First-principles data

La2FeTe4 (C2) | r2SCAN+rVV10 | maximum local moment m_max 3.36 Bohr magnetons | magnetisation μ0M 0.00 T | energy gain of the FM state over the most stable alternative spin configuration -21 meV per magnetic atom
CoMn2O5 (P-1) | r2SCAN+U | maximum local moment m_max 2.57 Bohr magnetons | magnetisation μ0M 0.42 T | energy gain of the FM state over the most stable alternative spin configuration -50 meV per magnetic atom
TcMnO3 (Pnma) | r2SCAN+U | maximum local moment m_max 4.17 Bohr magnetons | magnetisation μ0M 0.00 T | energy gain of the FM state over the most stable alternative spin configuration -152 meV per magnetic atom
VY2Te5 (C2/m) | r2SCAN+rVV10 | maximum local moment m_max 2.10 Bohr magnetons | magnetisation μ0M 0.00 T | energy gain of the FM state over the most stable alternative spin configuration -5 meV per magnetic atom